First-principles data

* monoclinic ordered Ga0.8Al0.2P0.6As0.4 in Cm, #8: r²SCAN unit-cell parameter a 12.99 Å, lattice constant b 3.918 Å, c lattice constant 9.594 Å
* orthorhombic Al2CuIr in Cmme, #67, cadmium-for-iridium substitution, 1 in every 8 substituted: r²SCAN unit-cell parameter a 5.167 Å, lattice constant b 8.007 Å, c lattice constant 5.264 Å, average distance from the impurity site to the 14 nearest atoms 2.849 Å, lattice volume change on a per-atom basis 2.411 %
* monoclinic Ta2NiS6 in C2/m, #12: r2SCAN+D3(BJ) unit-cell parameter a 11.87 Å, lattice constant b 3.278 Å, c lattice constant 9.859 Å, ρ 5.989 g/cm^3, avg. NN distance rNN 2.316 Å, β (conventional cell) 117.6 °
* monoclinic ordered Ge0.6875Si0.3125 in Cm, #8, antimony-for-germanium substitution (site 2 of 11), 4.55% Sb doping: r²SCAN unit-cell parameter a 26.03 Å, lattice constant b 3.977 Å, c lattice constant 6.926 Å, average distance from the impurity site to the 4 nearest atoms 2.624 Å, lattice volume change on a per-atom basis 1.935 %
* triclinic RbSO4F in P-1, #2, phosphorus-for-sulfur substitution, 25% P doping: r²SCAN unit-cell parameter a 5.546 Å, lattice constant b 5.579 Å, c lattice constant 7.541 Å, average distance from the impurity site to the 3 nearest atoms 1.507 Å, lattice volume change on a per-atom basis 1.172 %
* NaScAg2Cl6 in R3, Hg substituting for Ag (site 2 of 2), 1 in 8: HSE06 unit-cell parameter a 6.870 Å, c lattice constant 18.34 Å, average distance from the impurity site to the 6 nearest atoms 3.062 Å, lattice volume change on a per-atom basis 1.468 %
* chalcopyrite ZnSiAs2 in I-42d, #122, bromine-for-arsenic substitution, 1 in every 16 substituted: r²SCAN unit-cell parameter a 5.609 Å, c lattice constant 11.12 Å, average distance from the impurity site to the 4 nearest atoms 2.728 Å, lattice volume change on a per-atom basis 1.833 %
* rhombohedral Al2Ti5CN2 in R-3m, #166: r²SCAN unit-cell parameter a 3.017 Å, c lattice constant 48.15 Å
* triclinic GeSiC in P1, #1, antimony-for-germanium substitution (site 3 of 4), 1 in every 8 substituted: r²SCAN unit-cell parameter a 3.346 Å, lattice constant b 6.067 Å, c lattice constant 9.284 Å, average distance from the impurity site to the 4 nearest atoms 2.472 Å, lattice volume change on a per-atom basis 3.406 %
* monoclinic Sn3TaS8 in P2/m, #10: r2SCAN+D3(BJ) unit-cell parameter a 6.397 Å, lattice constant b 3.604 Å, c lattice constant 11.72 Å
* InZnPt, (110) thin film, with a thickness of about 11 Å: PBEsol unit-cell parameter a 4.344 Å, lattice constant b 6.144 Å, avg. NN distance rNN 2.607 Å, height difference Δz between the highest and lowest atoms 8.970 Å
* D022 Al3V in I4/mmm, #139, iridium-for-vanadium substitution, 1 in every 9 substituted: r²SCAN unit-cell parameter a 3.764 Å, c lattice constant 8.161 Å, average distance from the impurity site to the 12 nearest atoms 2.739 Å, lattice volume change on a per-atom basis 0.096 %
* WAlO4 in C2/m, Co substituting for Al, 12.5% Co: r²SCAN (remark: doubtful: the cells may differ in a second way, such as a distortion that only some of them made, so their differences needn't come from the stated change) unit-cell parameter a 9.149 Å, lattice constant b 5.695 Å, c lattice constant 4.575 Å, average distance from the impurity site to the 6 nearest atoms 1.883 Å, lattice volume change on a per-atom basis 0.262 %
* HfCoAl in P31m, Zn substituting for Co (9-fold site), 1 in 9: r²SCAN unit-cell parameter a 6.855 Å, c lattice constant 3.399 Å, average distance from the impurity site to the 9 nearest atoms 2.729 Å, lattice volume change on a per-atom basis 1.422 %
* tetragonal HgRa2As2 in P4/mbm, #127, silicon-for-arsenic substitution, 1 in every 12 substituted: r²SCAN unit-cell parameter a 8.657 Å, c lattice constant 4.644 Å, d_avg (doped site to nearest atom) 2.341 Å, lattice volume change on a per-atom basis 0.528 %
* hexagonal Mo3C2Si in P63/mmc, #194, niobium-for-molybdenum substitution (6-fold site), 1 in every 24 substituted: r²SCAN (remark: doubtful: the cells may differ in a second way, such as a distortion that only some of them made, so their differences needn't come from the stated change) unit-cell parameter a 3.097 Å, c lattice constant 17.30 Å, average distance from the impurity site to the 6 nearest atoms 2.200 Å, lattice volume change on a per-atom basis 0.167 %
* MoCr4Ir in F-43m: r²SCAN unit-cell parameter a 6.681 Å
* orthorhombic Pt3TaCa2Si4 in C222, #21, nickel-for-platinum substitution (4-fold site), 1 in every 9 substituted: r²SCAN unit-cell parameter a 5.788 Å, lattice constant b 5.790 Å, c lattice constant 10.60 Å, average distance from the impurity site to the 4 nearest atoms 2.493 Å, lattice volume change on a per-atom basis -0.750 %
* orthorhombic MoTaS4 in Amm2, #38: r2SCAN+D3(BJ) unit-cell parameter a 12.26 Å, lattice constant b 3.248 Å, c lattice constant 5.625 Å, ρ 6.006 g/cm^3, avg. NN distance rNN 2.433 Å, average bond length from Ta to its 6 closest atoms 2.449 Å
* monoclinic Bi4Au2Rh in C2/m, #12: r²SCAN unit-cell parameter a 10.60 Å, lattice constant b 8.810 Å, c lattice constant 9.118 Å
* cubic W2Nb in Fd-3m, #227, sodium-for-niobium substitution, 1 in every 8 substituted: r²SCAN unit-cell parameter a 7.494 Å, average distance from the impurity site to the 16 nearest atoms 3.134 Å, lattice volume change on a per-atom basis 0.356 %
* Pd3Al in I4/mcm: r²SCAN unit-cell parameter a 5.366 Å, c lattice constant 8.087 Å
* orthorhombic AlBP2 in Pmn21, #31, indium-for-aluminum substitution, 1 in every 8 substituted: r²SCAN unit-cell parameter a 3.485 Å, lattice constant b 6.368 Å, c lattice constant 5.762 Å, average distance from the impurity site to the 4 nearest atoms 2.459 Å, lattice volume change on a per-atom basis 1.429 %
* monoclinic BiAg5Te6 in C2/m, #12: r²SCAN unit-cell parameter a 7.314 Å, lattice constant b 12.58 Å, c lattice constant 7.332 Å